1. the reaction Rh(EtCp)(chd)* → Rh(cyclo[C(CHCH3)CHCHCHCH])(chd)* + H* on Rh(211) precovered with 7.9 O per nm², 1.78 nm² cell, chd: 1,3-cyclohexadiene: optB88-vdW//rev-vdW-DF2 (remark: the same calculation in rev-vdW-DF2 missed its lab check on clean surfaces' barriers; the layer rearranges into a higher form than its reference, and a lower one may exist) apparent activation barrier, referenced to the gas-phase reactant -0.61 eV
2. the reaction Ru(dmpd)2* → Ru(dmpd)* + dmpd* on Ru(0001) precovered with 3.8 NH per nm², 1.59 nm² cell, dmpd: 2,4-dimethylpentadienyl: optB88-vdW//rev-vdW-DF2 (remark: the same calculation in rev-vdW-DF2 missed its lab check on clean surfaces' barriers; the path may rise further; any barrier to entering the layer is left out; only an estimate, as no saddle converged) apparent activation barrier, referenced to the gas-phase reactant -0.30 eV
3. dissociation of adsorbed MoO2I2 into adsorbed MoOI2 and O on CH3-precovered Mo(321) (7.2 CH3 per nm²), A = 1.11 nm²: RPBE//rev-vdW-DF2 (remark: the saddle has no imaginary mode on a rigid slab; the layer rearranges into a higher form than its reference, and a lower one may exist; the search may have missed a lower arrangement of the layer) apparent activation barrier, referenced to the gas-phase reactant -0.17 eV, ΔE_TS relative to the clean surface (gas-phase reference for both) 4.55 eV
4. reaction Si2Cl6* → SiCl2SiCl3* + Cl* on Ni-terminated δ-Ni2Si(100) (axes b < a < c) precovered with 3.8 Cl per nm², A = 1.05 nm²: RPBE//rev-vdW-DF2 (remark: the layer rearranges into a higher form than its reference, and a lower one may exist; any barrier to entering the layer is left out; DFT didn't follow the whole path) apparent activation barrier, referenced to the gas-phase reactant 1.34 eV
5. reaction Cu(hfac)2* → Cu(CF3C(O)CC(CF3)O)(hfac)* + H* on Al-terminated θ-CuAl2(001) precovered with 10.9 H per nm², 1.83 nm² cell, hfac: hexafluoroacetylacetonate: r2SCAN+rVV10//rev-vdW-DF2 (remark: the same calculation in rev-vdW-DF2 missed its lab check on clean surfaces' barriers; the barrier may be too high, as the path starts above the reactants' lowest state; the surface itself rearranges; the layer rearranges into a higher form than its reference, and a lower one may exist; a lower path, on which other bonds change too, may exist; further bonds break past the saddle) apparent activation barrier, referenced to the gas-phase reactant -0.91 eV, ΔE_TS relative to the clean surface (gas-phase reference for both) 3.00 eV
6. reaction Co(iPr-dad)2* → Co(CH3CH(CH3)NCHCNCH(CH3)CH3)(iPr-dad)* + H* on Co/Si-terminated CoSi(100) precovered with 1.9 N(CH3)2 per nm², 1.56 nm² cell, iPr-dad: 1,4-diisopropyl-1,4-diazabutadiene: optB88-vdW//rev-vdW-DF2 (remark: the same calculation in rev-vdW-DF2 missed its lab check on clean surfaces' barriers; any barrier to entering the layer is left out) apparent activation barrier, referenced to the gas-phase reactant -1.11 eV
7. the reaction CH3CHCH2* → CH2CHCH2* + H* on Ir(211) precovered with 7.3 CO per nm², 1.09 nm² cell: optB88-vdW//rev-vdW-DF2 (remark: the same calculation in rev-vdW-DF2 missed its lab check on clean surfaces' barriers; the layer has a lower arrangement that the search missed; the barrier may be too high, as the path starts above the reactants' lowest state; the layer rearranges into a higher form than its reference, and a lower one may exist; any barrier to entering the layer is left out) apparent activation barrier, referenced to the gas-phase reactant -0.98 eV
8. reaction RhF6* → RhF5* + F* on Si-terminated MnP-type RhSi(011) (axes b < a < c) precovered with 3.8 N(CH3)2 per nm², A = 1.58 nm²: optB88-vdW//rev-vdW-DF2 (remark: the same calculation in rev-vdW-DF2 missed its lab check on clean surfaces' barriers; the layer rearranges into a higher form than its reference, and a lower one may exist; any barrier to entering the layer is left out) apparent activation barrier, referenced to the gas-phase reactant -7.05 eV
9. I transfer to the surface (AlI3* → AlI2* + I*) on the Al-terminated Al3Ta(110) slab with a preadsorbed Br layer of 7.2 atoms nm⁻², A = 1.4 nm²: optB88-vdW//rev-vdW-DF2 (remark: the same calculation in rev-vdW-DF2 missed its lab check on clean surfaces' barriers; the layer has a lower arrangement that the search missed; the surface itself rearranges; counts from the reactant's rearranged layer; may include a further rebuilding of the surface; any barrier to entering the layer is left out) apparent activation barrier, referenced to the gas-phase reactant -0.57 eV
10. Si3H8* → SiH3SiH2* + SiH3* step on Si-terminated tetragonal-phase WSi2(112) at an Br pre-coverage of 6.4 nm⁻², A = 1.24 nm²: optB88-vdW//rev-vdW-DF2 (remark: the same calculation in rev-vdW-DF2 missed its lab check on clean surfaces' barriers; the layer has a lower arrangement that the search missed; the surface itself rearranges; the layer rearranges into a higher form than its reference, and a lower one may exist; DFT didn't follow the whole path) apparent activation barrier, referenced to the gas-phase reactant 1.16 eV, ΔE_TS relative to the clean surface (gas-phase reference for both) 1.19 eV
11. reaction Ti(CH3CH(CH3)O)4* → Ti(CH3CH(CH3)O)3* + CH3CH(CH3)O* on Si-terminated C54-TiSi2(111) precovered with 7.7 CH3 per nm², A = 1.82 nm²: RPBE//rev-vdW-DF2 (remark: the surface itself rearranges; the layer rearranges into a higher form than its reference, and a lower one may exist; a lower path, on which other bonds change too, may exist) apparent activation barrier, referenced to the gas-phase reactant 5.55 eV
12. reaction TiCpCl3* → TiCl3* + (Cp)* on Al-terminated Al3Ti(110) precovered with 2.9 CH3CH(CH2)CH3 per nm², A = 1.4 nm²: rev-vdW-DF2 (remark: this method missed its lab check on clean surfaces' barriers; the barrier may be too high, as the path starts above the reactants' lowest state; the layer rearranges into a higher form than its reference, and a lower one may exist; the search may have missed a lower arrangement of the layer) apparent activation barrier, referenced to the gas-phase reactant 0.85 eV
13. the reaction SiH2Cl2* → SiHCl2* + H* on Ni/Si-terminated NiSi(111) precovered with 6.9 Cl per nm², 1.16 nm² cell: RPBE//rev-vdW-DF2 apparent activation barrier, referenced to the gas-phase reactant 1.62 eV
14. reaction Ru(acac)3* → Ru(acac)2* + acac* on Al-terminated RuAl(100) precovered with 11.2 H per nm², 1.61 nm² cell, acac: acetylacetonate: optB88-vdW//rev-vdW-DF2 (remark: the same calculation in rev-vdW-DF2 missed its lab check on clean surfaces' barriers; any barrier to entering the layer is left out) apparent activation barrier, referenced to the gas-phase reactant -4.82 eV
15. surface reaction RuCl4* → RuCl3* + Cl* on CsCl-type RuSi (110), Ru/Si-terminated, carrying 4.1 I per nm² beforehand, A = 0.97 nm²: r2SCAN+rVV10//rev-vdW-DF2 (remark: the same calculation in rev-vdW-DF2 missed its lab check on clean surfaces' barriers; the saddle has no imaginary mode on a rigid slab; the layer rearranges into a higher form than its reference, and a lower one may exist; may be bound too weakly, as this method favours another spin) apparent activation barrier, referenced to the gas-phase reactant -2.37 eV, ΔE_TS relative to the clean surface (gas-phase reference for both) 1.88 eV
16. H transfer to the surface (Ni(CH2CHCH2)2* → Ni(CH2CHCH2)(CH2CHCH)* + H*) on the Si-terminated NiSi2(111) slab with a preadsorbed I layer of 5.2 atoms nm⁻², A = 1.15 nm²: RPBE//rev-vdW-DF2 apparent activation barrier, referenced to the gas-phase reactant 1.55 eV, ΔE_TS relative to the clean surface (gas-phase reference for both) 1.66 eV
17. reaction SiHCl3* → SiCl3* + H* on Si-terminated PtSi(011) (axes b < a < c) precovered with 5.1 F per nm², A = 1.58 nm²: RPBE//rev-vdW-DF2 apparent activation barrier, referenced to the gas-phase reactant 1.59 eV
18. reaction CO* → C* + O* on Si-terminated NbSi2(10-12) precovered with 11.7 O per nm², A = 1.53 nm²: RPBE//rev-vdW-DF2 (remark: the layer has a lower arrangement that the search missed; the surface itself rearranges; may include a further rebuilding of the surface; any barrier to entering the layer is left out) apparent activation barrier, referenced to the gas-phase reactant -0.18 eV
19. SiH3CH3* → CH3* + SiH3* on CoSi2(111) with Si termination and a CH2CHCH2 precoverage of 6.3 per nm², A = 1.12 nm²: rev-vdW-DF2 (remark: this method missed its lab check on clean surfaces' barriers; the barrier may be too high, as the path starts above the reactants' lowest state; a structure isn't fully relaxed; the surface itself rearranges; the layer rearranges into a higher form than its reference, and a lower one may exist; the search may have missed a lower arrangement of the layer; the barrier may be too low, as DFT didn't follow the whole path) apparent activation barrier, referenced to the gas-phase reactant 2.97 eV